Q: What does DFT-r2SCAN give for tetragonal SrAg2Bi2 (P4/nmm, tetragonal)?
A: The volume is 28 Å³ per atom.

Q: What does HISS give for Sb_Cu in orthorhombic Ba2CuO3 (Immm, orthorhombic) (1 out of 5) (remark: doubtful: the cell isn't fully relaxed)?
A: The density of states within about 0.4 eV of the Fermi level is 0.094 states/eV per atom.

Task: estimate the DFT-HSE06 result for the (11-20) surface of MgBeZnTe3 (P3m1) (6.4 Å film).
Answer: calculated band gap 2.5 eV

Q: What does HSE06+D3(BJ) give for neutral Te_Sb in monoclinic antimony telluride iodide (C2/m, monoclinic) (periodic cell with 36 atoms)?
A: The calculated widest gap near the Fermi level is 0.648 eV, the calculated gap between filled and empty levels is 0.648 eV, the net spin moment of the cell is 1 μB and the largest spin moment on one atom is 0.340 μB.
As measured, undoped SbTeI (phase not stated) has an optical gap of 1.25 eV (along c, E parallel to c).